crystal, system, method, remark, initial-state contribution to the mean oxygen 1s binding-energy shift from the same atoms in the absence of the defect [eV]
a-InGaZnO₄ (cooling rate 3 K/ps), "14 O atoms (those within 4 Å of the defect) at an O vacancy holding one H (charge +1; as H on metal; the missing O was bonded to 1 In, 1 Ga and 1 Zn; nearest metals In at 1.7 Å, Ga at 2.1 Å, Zn at 2.2 Å, Zn at 2.8 Å and Ga at 3.0 Å)", r2SCAN meta-GGA, "not checked against measurements; a learned potential made the glass; without the cell's charged background, about 0.2 eV higher per unit of positive charge", -0.02